Simulation summary

With r2SCAN+rVV10, we obtain for the etch step *Hf + *OH + HF(g) + HF(g) → *Hf-F + HF(g) + H2O(g) (HF turning OH into H2O, with a second HF as the proton's relay) on hydroxylated m-HfO2(001) (7.6 bridging OH nm⁻²) (1.06 nm² cell) (remark: not checked against measurements; a better way to the gas may need less) a total desorption energy of both gaseous products of 2.05 eV.